With DD-r2SCAN, we obtain for phosphorus on the silicon site paired with tin on the silicon site in α-quartz silicon(IV) oxide (space group P3221, no. 154) (most favourable atomic arrangement for each defect charge) (remark: not checked against measurements) an Ω_rel for q = +1 with EF at the valence-band maximum of 2.2 Å^3, a ΔV_rel (q = +1, EF = EC) of 22.9 Å^3, a change in formation energy per unit tensile biaxial strain in the (001) plane for charge state +1 with the Fermi level at the valence band maximum of 3 meV/%, a rate of change of the formation energy with uniaxial-stress tensile strain along [100], q = +1, Fermi energy at the valence band edge, lowest value over orientations of -30 meV/% and an upper limit over orientations of the formation energy vs. tensile strain slope, uniaxial stress along [100], charge +1, Fermi energy at the valence band edge of 43 meV/%.